Simulation summary

| Formula | System | Theory | Remark | Result |
|---|---|---|---|---|
| zincblende gallium phosphide | pair made of the hydrogen interstitial and silicon incorporated on the gallium sublattice (H_i–Si_Ga), charge +1, spin 1/2, about C3v symmetry, nucleus: P with 1 H at 1.62 Å and 3 Ga at 2.34 Å, with the most spin | DD-PBE0 on HSE06 geometries | this charge is never the stable one; the isotropic part lacks core polarization | isotropic hfcc a(³¹P) 271 MHz; ³¹P anisotropic hyperfine coupling constant b (A∥ = a + 2b) 153 MHz |
| clean AlN(10-10) surface | C atom (bonded to 3 H and C; C-C 1.52 Å) of intact adsorbed SiH3(NiPr2), areal coverage of 1.08 per square nanometer | r²SCAN+rVV10 | at best metastable, as a reacted form is lower | interatomic distance between bonded C and H atoms 1.09 angstrom; height above the topmost non-hydrogen atom of the adsorbate-free surface 2.9 angstrom |